Simulation summary

Within DFT-r2SCAN, the (11-20) face of ordered Hf1.5Zr0.5BiAs (P3m1) (7.8 Å thick layer) is found to have a surface formation energy of 1.35 J/m2.
Within DFT-PBEsol, Li2MnBr5 (Cm) is found to have a computed energy of the lowest unoccupied state relative to the highest occupied state of 0.751 eV.
Within DFT (LDA), Va_Ge (q = 0) (site 1 of 2) in ordered Sn0.1Ge0.3Si0.6 (I-4m2) (30-atom simulation cell, with respect to the elemental phases) (remark: doubtful: it includes the strain energy of another functional's geometry) is found to have an E_f of 3.52 eV.
The (001) face of TiGe (Cmcm) (9.2 Å thick layer) was studied in GAM, where its DOS within ~0.2 eV of E_F equals 0.482 states/eV per atom.
As_Se in a sheet of Th2S2SeH2 (1-in-4 replacement) was studied in rMS-RPBEl, where its total spin moment per cell equals 1 Bohr magnetons and its highest spin moment of any atom equals 0.200 Bohr magnetons.
A film with its surfaces parallel to the (100) planes of Sr2Pd2Ga (roughly 10 angstroms thick, using the ordered phase's crystallographic axes, outermost strontium atoms replaced by europium) was studied in DFT-HSE06, where its computed VBM–CBM gap equals 0.00 eV.
Within DFT-HSE06, the (110) face of Pb4CdS5 (I4) (12.9 Å thick layer) is found to have an ionization potential of 4.87 eV.
Within DFT-HSE06, Hf4ZnGa (P4/mcc) is found to have a DOS within ~0.4 eV of E_F of 0.845 states/eV per atom.
The (100) surface of Ag4Al5 (P-1) (16.1 Å film) was studied in DFT-HSE06 (remark: doubtful: it includes the strain energy of another functional's geometry), where its surface formation energy equals 0.96 J/m2.
Va_Ge (q = 0) in LaGeI (P-3m1) (calculated in a cell of 24 atoms) was studied in HSE06+D3(BJ) (remark: doubtful), where its DOS within ~0.4 eV of E_F equals 0.230 states/eV per atom.
The (11-20) face of V2CoNiSi2 (R-3m) (5.7 Å thick layer) was studied in PET-OMat-S (machine-learned potential), where its surface formation energy equals 1.91 J/m2.
Within DFT-PBEsol, the (11-20) face of CaHgI2 (R-3m) (6.6 Å thick layer) is found to have an ionization potential of 5.45 eV.
Within DFT-r2SCAN, In_Ga (next to 1 N) in Ga3AlNP3 (P3m1) (1-in-12 replacement) is found to have a unit-cell parameter a of 3.723 Å, a lattice parameter c of 12.24 Å, a mean dopant–nearest-neighbour distance of 2.159 Å and a relative change in volume per atom of 1.756 %.
Within DFT-r2SCAN, a neutral Al vacancy (site 3 of 3) in Ga3Al4BN8 (Cm) (32-atom cell, from the pure elements) (remark: doubtful: the cell, or its vacuum, may be too small for this result) is found to have an E_f of 7.96 eV.
Within SG4, the (11-20) face of Ti2TaCu6 (P6/mmm) (10.9 Å thick layer) (remark: doubtful: it includes the strain energy of another functional's geometry) is found to have a surface formation energy of 2.51 J/m2.
Within DFT-HSE06, Li12Cu3SeBr14 (Cm) is found to have a computed maximum gap around the Fermi energy of 3.250 eV and a computed energy of the lowest unoccupied state relative to the highest occupied state of 0.000 eV.